| formula | symmetry | theory | density of states within about 0.4 eV of the Fermi level [states/eV per atom] |
|---|---|---|---|
| calcium yttrium zirconium arsenide CaY2ZrAs4 | P2/m, monoclinic | DFT-r2SCAN | 0.138 |
| Sr-Ag-Au-Ga compound Sr2Ag3Au3Ga8 | Immm, orthorhombic | DFT-r2SCAN | 0.351 |